Cl6 Li1 Na1 Pb2 (space group R3, No. 146) | PET-OMat-S+D3(BJ) (machine-learned potential) | formation energy -1.7 eV/atom